* trigonal GaAl<sub>5</sub>Ag<sub>6</sub>O<sub>12</sub> (No. 162): r²SCAN (remark: doubtful) m<sub>h</sub>* (harmonic average over directions) 5.927 m_0
* monoclinic Ga<sub>8</sub>PAs<sub>7</sub> (No. 6): MS2 m<sub>h</sub>* (harmonic average over directions) 0.110 m_0
* rhombohedral scandium aluminate (No. 167), at 10 GPa: GGA-PBEsol m<sub>h</sub>* (harmonic average over directions) 0.914 m_0
* WMo3S8 (Imm2): GFN1-xTB (tight binding) (remark: doubtful: it relaxed to a cell whose proportions differ from the given one's by over 8%) m<sub>h</sub>* (harmonic average over directions) 0.942 m_0